Calculated properties

formula  system  functional  remark  energy of the heaped or upright form less the flat-lying form [eV]
Ti ad-cluster of 6 atoms on Ru(0001)  unreacted with the surface  DFT-PBEsol  the same calculation in r2SCAN+rVV10 missed its lab check; a larger cell may hold a lower, longer shape  2.80